First-principles data

CuC$_{6}$N$_{2}$H$_{4}$SCl (Ima2, no. 46) by r2SCAN+rVV10 -> C$_{44}$ 6.4 GPa, C$_{55}$ 3.9 GPa, C$_{66}$ 1.7 GPa
vacancy-ordered double perovskite Rb2TeBr6 (Fm-3m) by r2SCAN+rVV10 -> C$_{11}$ 25.0 GPa, C$_{12}$ 12.8 GPa, C$_{44}$ 11.0 GPa
Pd$_{4}$AgZn$_{3}$ (Pmmm, no. 47) by DFT (r2SCAN) -> C$_{44}$ 44.5 GPa, C$_{55}$ 87.0 GPa, C$_{66}$ 82.6 GPa
Sr$_{2}$Au$_{3}$Ga$_{4}$Sn (P$\bar{4}$m2, no. 115) by DFT (r2SCAN) -> C$_{11}$ 107 GPa, C$_{12}$ 40.6 GPa, C$_{13}$ 61.4 GPa, C$_{33}$ 107 GPa, C$_{66}$ 20.4 GPa
YPd$_{3}$Sn$_{2}$ (P6$_{3}$/mmc, no. 194) by DFT (r2SCAN) -> C$_{11}$ 191 GPa, C$_{12}$ 107 GPa, C$_{13}$ 85.0 GPa, C$_{33}$ 143 GPa, C$_{44}$ 33.9 GPa
Pt$_{3}$AuAs$_{8}$ (R$\bar{3}$, no. 148) by DFT (r2SCAN) -> C$_{15}$ 2.8 GPa
LiAs (P2$_{1}$/c, no. 14) by DFT (r2SCAN) -> C$_{11}$ 57.5 GPa, C$_{12}$ 24.1 GPa, C$_{13}$ 22.5 GPa, C$_{22}$ 79.7 GPa, C$_{23}$ 15.1 GPa, C$_{33}$ 55.5 GPa
TlCuPSe3 (P21/c) by DFT (r2SCAN) -> C$_{44}$ 19.9 GPa, C$_{55}$ 14.9 GPa, C$_{66}$ 21.2 GPa, C$_{15}$ -4.1 GPa, C$_{25}$ -5.2 GPa, C$_{35}$ -6.3 GPa